the gas-phase oxidative addition NbCp(CO)3 + SiH4 → NbH(SiH3)Cp(CO)3 was studied in PW6B95-D3(BJ)//ωB97X-D3(BJ) (remark: the same calculation in ωB97M-V missed its lab check on transition metals' reaction enthalpies), where its reaction enthalpy at 298 K equals -104.1 kJ/mol.